With HSE06@PBE, we obtain for orthorhombic zirconium orthogermanate (1 0 0) (space group Cmmm, no. 65) (13.1 Å slab) an E<sub>vac</sub> − E<sub>VBM</sub> of 9.05 eV. Calculations on the (10-10) surface of HgTe (space group P3221) (5.5 Å film) with r²SCAN yield an E<sub>vac</sub> − E<sub>VBM</sub> of 4.54 eV. Experiment gives HgTe (F-43m) an ionisation energy of 5.5 eV (photoelectric threshold). Calculations on an isolated sheet of tetragonal LiSbO<sub>2</sub> (space group P4mm, no. 99) (2 ML) with HSE06@PBE (remark: doubtful) yield an E<sub>vac</sub> − E<sub>VBM</sub> of 5.55 eV. Calculations on an isolated sheet of chromic chloride with r²SCAN yield an E<sub>vac</sub> − E<sub>VBM</sub> of 7.45 eV. With GGA-PBE, we obtain for an isolated sheet of monoclinic PbSnO<sub>2</sub> (space group P2<sub>1</sub>/m, no. 11) (1 ML) an E<sub>vac</sub> − E<sub>VBM</sub> of 4.54 eV. With revTPSS, we obtain for magnesium monoxide (1 1 0) (9.0 Å slab) an E<sub>vac</sub> − E<sub>VBM</sub> of 4.64 eV. Experiment gives MgO (Fm-3m) an ionisation energy of 6.7 eV (MIES). Calculations on a (0001)-oriented film of trisilicon tetranitride (approximately 7 Å thick, with Sb on the outermost N sites) with GGA-PBEsol yield an E<sub>vac</sub> − E<sub>VBM</sub> of 5.25 eV. Calculations on the (0001) surface of alpha-Ga2O3 (space group R-3c) (6.7 Å film) with PBE+D4 yield an E<sub>vac</sub> − E<sub>VBM</sub> of 7.18 eV. Calculations on orthorhombic ZnSn<sub>2</sub>O<sub>5</sub> (0 0 1) (space group Cmcm, no. 63) (10.3 Å slab) with GGA-PBEsol yield an E<sub>vac</sub> − E<sub>VBM</sub> of 6.63 eV. Calculations on cotunnite-type calcium dihydride (1 0 0) (11.8 Å slab) with HSE06@PBE yield an E<sub>vac</sub> − E<sub>VBM</sub> of 5.94 eV. Calculations on a sheet of BiSb3SeTe5 (space group Cm) (2 layers) with HSE06@PBE yield an E<sub>vac</sub> − E<sub>VBM</sub> of 4.79 eV. With revTPSS, we obtain for orthorhombic ordered Ga<sub>0.2</sub>Al<sub>0.8</sub>Sb (0 1 0) (space group Imm2, no. 44) (10.9 Å slab) an E<sub>vac</sub> − E<sub>VBM</sub> of 4.80 eV. With r²SCAN, we obtain for trigonal Ga<sub>2</sub>AlAs<sub>3</sub> (11-20) (space group P3m1, no. 156) (8.0 Å slab) an E<sub>vac</sub> − E<sub>VBM</sub> of 5.37 eV. With r2SCAN+rVV10, we obtain for an isolated sheet of hexagonal boron nitride (space group P-6m2, no. 187) (5 ML) an E<sub>vac</sub> − E<sub>VBM</sub> of 6.02 eV. Calculations on trigonal HgZnSSe (11-20) (space group P3m1, no. 156) (4.0 Å slab) with HSE yield an E<sub>vac</sub> − E<sub>VBM</sub> of 6.51 eV. With PBE+D3(BJ), we obtain for orthorhombic GaAlO<sub>3</sub> (1 0 0) (space group Pmn2<sub>1</sub>, no. 31) (6.1 Å slab) (remark: doubtful: the cells may differ in a second way, such as a distortion that only some of them made, so their differences needn't come from the stated change) an E<sub>vac</sub> − E<sub>VBM</sub> of 6.96 eV.